When a Ga atom (bonded to 4 O at 1.77 to 1.88 Å) in low-density amorphous InGaZnO4 (5.53 g/cm³) (quenched sample no. 7, free of defects) is calculated with DFT (r2SCAN) (remark: such values missed their lab check; a learned potential made the glass), the quadrupole coupling C_Q of ⁷¹Ga is -24.4 MHz and the field-gradient asymmetry η is 0.50.